Simulation summary

Q: What does r²SCAN+rVV10 give for one triplet O2 molecule in non-crystalline SiO₂ (at one cell's bottleneck, in a ring of 9 Si and 9 O atoms, centred 2.66 Å from the nearest atom of the undisturbed glass, closest contact O to O 2.73 Å, at the transition state) (remark: a learned potential made the glass; the search can miss sites where the gas takes an electron or reacts)?
A: The q_Bader(molecule) is -0.02 e, the ratio of the molecule's spin magnetic moment to its gas-phase value is 0.99, the separation of the bonded atoms in the molecule is 1.225 angstrom, the maximum atomic displacement of the glass is 0.14 angstrom and the strain energy of the glass network is 0.03 eV.

Q: What does r²SCAN+rVV10 give for one N2 molecule in amorphous SiOCN with 11% H (modelled as Si40O40N18C10H14) (at one cell's bottleneck, in a ring of 11 Si, 2 C, 2 N and 7 O atoms, centred 2.24 Å from the nearest atom of the undisturbed glass, closest contact N to H 2.41 Å, at the transition state) (remark: the glass is a bond-switching model; for the intact gas, which may also react with the glass)?
A: The q_Bader(molecule) is -0.02 e, the separation of the bonded atoms in the molecule is 1.113 angstrom, the maximum atomic displacement of the glass is 0.16 angstrom and the strain energy of the glass network is 0.07 eV.